Calculations on Gd2IrO5 (gadolinium iridium oxide) (space group P4/ncc, tetragonal) with r2SCAN+rVV10 yield a volume per atom of 12.7 Å³/atom.